Computed values

r2SCAN+rVV10 predicts that LiCuAs3P (P21) has a bulk elastic modulus of 62 GPa. r²SCAN gives NbTi4N5 (C2/m) a bulk elastic modulus of 301 GPa. r²SCAN predicts that PtBe5Te6 (P4_2/mmc) has a bulk elastic modulus of 64 GPa. PBEsol gives Ti4Si2N7 (P-3m1) a bulk elastic modulus of 116 GPa. r2SCAN+rVV10 gives BiHgCaNa (F-43m) a bulk elastic modulus of 34 GPa. r2SCAN+rVV10 gives In4Se2S3 (C2/m) a bulk elastic modulus of 57 GPa. r²SCAN gives CuBa2Te4 (P-4m2) a bulk elastic modulus of 41 GPa. r2SCAN+rVV10 gives PbSr3SeS3 (P4/nmm) a bulk elastic modulus of 54 GPa. r2SCAN+U predicts that CuNd2SbO7 (Imma) has a bulk elastic modulus of 171 GPa. r2SCAN+rVV10 predicts that BaTeF6 (P2_1) has a bulk elastic modulus of 50 GPa. r2SCAN+rVV10 predicts that SnGe2I6 (R-3) has a bulk elastic modulus of 17 GPa. r2SCAN+D4 predicts that Hf2C (R-3m) has a bulk elastic modulus of 143 GPa.